Calculated properties

r²SCAN+rVV10 on rescaled r²SCAN geometries gives N at an interstitial site in RuAl intermetallic (Pm-3m, cubic) (most favorable position, N surrounded by 2 Al and 4 Ru atoms, with respect to N in gaseous N2) (remark: not checked against measurements) a solution energy E_sol excluding zero-point energy of 0.32 eV and an E_sol incl. r2SCAN ZPE of 0.36 eV.
DFT (r2SCAN) predicts that an O atom (bonded to 2 Ga and 1 Zn; 2.67 Å from the defect) at an O vacancy (charge +2; the missing O was bonded to 1 Ga and 2 Zn; nearest metals Zn at 2.3 Å, Zn at 3.0 Å, Ga at 3.4 Å, Zn at 3.5 Å and Ga at 3.6 Å) in amorphous InGaZnO4 (remark: such values missed their lab check; a learned potential made the glass; includes a lasting rearrangement of the glass) has a ¹⁷O quadrupole coupling constant (C_Q) of 5.03 MHz and a η (EFG) of 0.52.
DFT (r2SCAN) predicts that wurtzite GaN doped with Si (6.25% of cation sites), charge-compensated by cation vacancies (2.08% of cation sites) (fully relaxed, single Ga44Si3N48 SQS) (remark: not checked against measurements) has a static dielectric constant perpendicular to c at fixed strain of 9.71 and a static dielectric constant along c at fixed strain of 10.64.
HISS gives interstitial H in amorphous In-Zn oxide (In:Zn = 2:1) (Fermi level at the conduction band minimum, against ½H2) (remark: a learned potential made the glass; the activation energy is too high, to judge by measurements) a standard deviation over samples of the lowest formation energy plus long-range migration barrier, charge +1 of 0.08 eV.
PBE0-D3(BJ)//ωB97X-D3(BJ) gives the gas-phase reaction Si(CH3)3(NHSi(CH3)3) + SiH3NHSiH3 → Si(CH3)3(N(SiH3)2) + Si(CH3)3(NH2) (second reactant: a molecular model of an imide bridge; surface modeled: silicon nitride) (remark: not checked against measurements) a ΔH_rxn at 298 K of -4.6 kJ/mol.
HSE06-D3(BJ)//r²SCAN+rVV10 predicts that the etch step (*O)2SnF2 + H2O(g) → (*O)SnF2(OH) + *OH (H2O breaking the Sn-O back bond; once the site has reacted with 1 HF; Sn in place of the reacting Si atom; the site also has a dative bond to *OH) on SiO2(101) surface in the α-cristobalite phase with a silanol number of 4.9 OH/nm² (single silanols) (simulation cell of 1.63 nm²) (remark: not checked against measurements) has an adsorption energy E_ads before reaction (negative = exothermic) of -0.99 eV and a relative energy of the product (separated reactants = 0) of -0.21 eV.
hybrid DFT (HSE06) predicts that Rh on Zr's site in monoclinic ZrO2 (P21/c) (net spin 1 μB at charge -2 and 0 μB at charge -3) (remark: one charge is never the lowest (negative U); the host also self-traps holes; such values missed their lab check) has a PL FWHM (0 K, hole capture, initial charge -3) of 0.49 eV.
LAK on r²SCAN geometries gives a Ga atom (neighbours O at 1.84, 1.85 and 1.91 Å; H at 1.62 Å; nearest metal Zn at 2.69 Å; 1.62 Å from the defect) at an O vacancy holding one H (charge +1; as H on metal; the missing O was bonded to 2 Ga and 1 Zn; nearest metals Ga at 1.8 Å, Zn at 1.9 Å, Ga at 2.6 Å, Ga at 2.7 Å and Ga at 3.7 Å) in amorphous In-Ga-Zn oxide (In:Ga:Zn = 2:1:1) (remark: such values missed their lab check; a learned potential made the glass) a quadrupole interaction constant C_Q of the ⁷¹Ga nucleus of 21.0 MHz and a η (EFG) of 0.80.
rev-vdW-DF2 gives *CH3CH2CH3 → *CH3CH2CH2 + *H over Cu(111) (remark: not checked against measurements) a Δ_rE for separately adsorbed species of 0.94 eV.
DFT (r2SCAN) gives an O–H defect pair (O_C–H_i) in 4H-SiC (P63mc, hexagonal) (4H polytype, charge -1, C1 symmetry, atom: the defect's O, with 2 Si as neighbours) a maximum eigenvalue of the atom's 3×3 on-site Hessian block (all other atoms frozen) of 46.4 eV/Å², an intermediate principal value of the onsite force-constant tensor Φ_ii (all other atoms clamped) of 7.59 eV/Å² and a lowest eigenvalue of the single-atom Hessian (all other atoms frozen) of 6.00 eV/Å².
PBEsol (partly with r²SCAN force constants) + T-matrix and Boltzmann transport predicts that Mn on Mg's site in MgO (Fm-3m) (charge +2, 3 unpaired electrons, no free-carrier scattering, 1e20 defects/cm³) (remark: the same calculation in r2SCAN missed its lab check on dopants that give free carriers; the defect's scattering is probably a little low; leaves out scattering by the defect's spin or reorientation) has a lattice thermal conductivity κ_L at 300 K including only the force-constant perturbation of the defect of 45.9 W/m·K.
hybrid DFT (HSE06) predicts that N-site Se in 2H-AlN (most favourable atomic arrangement for each defect charge) (remark: not checked against measurements) has a relaxation volume ΔV_rel of the 0 charge state of 18.0 Å3, a slope of the defect formation energy versus biaxial strain in the (001) plane (tensile positive) for charge state 0 of -317 meV/%, a dE_f/dε for uniaxial stress ∥ [100] (ε > 0 in tension, q = 0, min. over orientations) of -118 meV/% and a dE_f/dε for uniaxial stress ∥ [100] (ε > 0 in tension, q = 0, max. over orientations) of -102 meV/%.